{"compound": "HfZrO4", "space_group": "Pban", "method": "SevenNet-0 (machine-learned potential)", "energy relative to the P4/nbm structure [meV/atom]": -16.42}